Calculated properties

At the r2SCAN+rVV10 level, the band of the O-H stretch of weakly hydrogen-bonded OH bonded to Si (the higher in wavenumber of 2 such; 2 modes per cell) at the reacting site before the step O-SiMe3* + Al2Me6 → O-Al2Me5* + SiMe4 (earlier: SiMe3(NMe2) binds at O-H and loses NMe2 as HNMe2) on hydroxylated α-cristobalite SiO2(101) (single silanols, 4.9 OH/nm²) (slab model with a cell area of 1.6 nm²) (remark: such values missed their lab check in r2SCAN+rVV10) shows a harmonic wavenumber (intensity-weighted mean) of 3751 cm-1 and a harmonic wavenumber with D in place of H of 2732 cm-1.